Computed values

r2SCAN+rVV10 gives ZnAl2GeN4 [I-4] a calculated band gap of 3.23 eV.
DFT-HSE06 predicts that Ag1 Te1 Tl1 [F-43m, No. 216] has a calculated band gap of 0.86 eV.
DFT-HSE06 predicts that SrHgF4 [C2/c] has a calculated band gap of 4.33 eV.
DFT-HSE06 gives Ba1 Na2 O1 S4 U1 [Imm2, No. 44] a calculated band gap of 1.89 eV.
DFT-r2SCAN predicts that Na1 O4 Pd3 [Pm-3n, No. 223] has a calculated band gap of 0.00 eV.
DFT-r2SCAN gives Cs2 O5 Se2 [C2/c, No. 15] a calculated band gap of 4.37 eV.
DFT-r2SCAN predicts that Li2 Na1 O4 Ta1 [C2/m, No. 12] has a calculated band gap of 3.94 eV.
DFT-r2SCAN gives Au1 O4 Pt1 [Cmmm, No. 65] a calculated band gap of 0.00 eV.